Simulation summary

At the AM05 level, monoclinic K3RbGe2As4 (space group Cm) (-1% uniaxial strain along [100]) shows a computed minimum vertical band gap of 1.067 eV.
According to PET-OMAD-S (machine-learned potential), HfTiC2 (space group Pmmn) has a formation enthalpy of -0.92 eV per atom.
According to HSE06 hybrid DFT, CaCd2As2 (space group P-3m1) has a computed minimum vertical band gap of 0.994 eV.
According to HLE17, tetragonal HgZn4S5 (space group I-4) has a computed minimum vertical band gap of 2.459 eV.